DFT results

According to HSE06-D3(BJ)//r2SCAN+rVV10, the reaction O-H* + HfCl4 → O-HfCl3* + HCl (first ligand exchange) on hydroxylated monoclinic ZrO2(-111), with 2.3 terminal OH, 2.3 bridging OH and 2.3 H2O per nm² (1.33 nm² cell) (remark: not checked against measurements) has an overall reaction energy ΔE (isolated reactants → isolated products) of -2.14 eV, an energy change on going from infinitely separated reactants to surface-bound products, before any desorb of -2.51 eV and a gaseous product desorption energy of 0.37 eV.